{"formula": "Ta3NbW2Ru2", "sg": "Pmm2", "xc": "PET-OMat-S (machine-learned potential)", "mean atomic volume [Å^3/atom]": 16.6}
{"formula": "NiIrNb6", "sg": "Pm-3", "xc": "rev-vdW-DF2", "mean atomic volume [Å^3/atom]": 16.8}